Q: What does PET-OMat-S (machine-learned potential) give for rhombohedral potassium niobate ((11-20) biaxial strain, ε = -2%)?
A: The strain energy per atom is 7.201 meV/atom and the mean biaxial stress (tension positive) is -4.123 GPa.

Q: What does DFT-PBEsol give for tetragonal CaTiAu2Ge [I-4m2, tetragonal]?
A: The basal-plane resistivity scaling figure of merit (ρ0λ) is 21.66 10⁻¹⁶ Ω m², the product of resistivity and electron mean free path along the c direction is 28.05 10⁻¹⁶ Ω m², the Voigt-Reuss-Hill Poisson ratio ν_VRH is 0.374, the longitudinal sound velocity vl (polycrystalline) is 3.760 km s⁻¹, the transverse elastic wave velocity in the polycrystal is 1.687 km s⁻¹ and the Debye temperature derived from elastic moduli is 209.8 K.

Task: estimate the DFT (r2SCAN) result for LiCa2PO [P4/mmm].
Answer: ΔEf -2.0 eV atom⁻¹

Task: estimate the rVV10 result for hexagonal ZrNi6P4 [P-6m2, hexagonal].
Answer: ΔEf -0.5 eV atom⁻¹